Simulation summary

| Formula | Method | Remark | Bond dissociation energy (BDE) at 0 K [eV] |
|---|---|---|---|
| RhBr(CO)3 → RhBr(CO)2 + CO (gas phase) | r2SCAN-D4//ωB97X-D3(BJ) | not checked against measurements | 1.47 |